HSE06 on r²SCAN geometries gives an O atom (bonded to 1 In and 2 Ga; 3.67 Å from the defect) at an O vacancy holding one H (charge +1; as H on metal; the missing O was bonded to 1 In and 2 Ga; nearest metals Ga at 1.6 Å, In at 2.3 Å, Ga at 2.7 Å, Ga at 2.9 Å and Ga at 3.2 Å) in amorphous In-Ga mixed oxide with a molar In-to-Ga ratio of 1:5 (remark: such values missed their lab check; a learned potential made the glass; includes a lasting rearrangement of the glass) a ¹⁷O NMR quadrupolar coupling parameter C_Q of 6.83 MHz. LAK on r²SCAN geometries gives an O atom (bonded to 1 In and 2 Ga at 1.90 to 2.08 Å) in amorphous In-Ga mixed oxide with a molar In-to-Ga ratio of 3:1 (defect-free, quenched sample 7) (remark: such values missed their lab check; a learned potential made the glass) a ¹⁷O NMR quadrupolar coupling parameter C_Q of 4.78 MHz. LAK on r²SCAN geometries predicts that an O atom (bonded to 3 In and 1 Zn; 2.91 Å from the defect) at interstitial H (charge +1; as a hydroxyl; nearest metals In at 2.6 Å, In at 2.6 Å, In at 2.9 Å, In at 3.4 Å and In at 3.5 Å) in amorphous In-Zn oxide (In:Zn = 2:1) (remark: such values missed their lab check; a learned potential made the glass) has a ¹⁷O NMR quadrupolar coupling parameter C_Q of 2.84 MHz. HSE06 on r²SCAN geometries gives an O atom (bonded to 3 In; 2.52 Å from the defect) at an O vacancy holding two H (charge 0; as two H on metals; the missing O was bonded to 3 In; nearest metals In at 2.2 Å, In at 2.3 Å, In at 2.4 Å, In at 3.2 Å and In at 3.2 Å) in amorphous In$_{2}$O$_{3}$ (remark: such values missed their lab check; a learned potential made the glass) a ¹⁷O NMR quadrupolar coupling parameter C_Q of 5.37 MHz.